Computed values

| crystal | symmetry | system | functional | remark | specific surface energy [J/m2] |
|---|---|---|---|---|---|
| trigonal CSi$_{3}$ | P3m1, trigonal | (11$\bar{2}$0) surface, slab thickness = 5.1 Å | Tersoff (force field) | - | 1.1 |
| Na2AgSn | P63/mmc | (10-10) surface, 8.4 Å film | PET-OMAD-S (machine-learned potential) | - | 0.6 |
| orthorhombic TiMoCo | Ima2, orthorhombic | (010) surface, slab thickness = 8.8 Å | DFT-PBEsol | - | 2.9 |
| delafossite AgInO2 | R-3m | (11-20) surface, 9.8 Å film | DFT-PBEsol | - | 0.9 |
| trigonal Al$_{3}$P$_{2}$As | P3m1, trigonal | (11$\bar{2}$0) surface, slab thickness = 3.9 Å | DFT-PBE | doubtful: it includes the strain energy of another functional's geometry | 0.6 |
| TaNbC2 | R-3m | (10-10) surface, 3.7 Å film | PET-MAD-S 1.6 (machine-learned potential) | - | 3.0 |
| delta′-dititanium nitride | I4$_{1}$/amd, tetragonal | (110) surface, slab thickness = 10.2 Å | PET-MAD-S 1.6 (machine-learned potential) | - | 3.1 |
| monoclinic TiMoAl$_{4}$ | P2/m, monoclinic | (100) surface, slab thickness = 18.3 Å | EAM (force field) | - | 1.5 |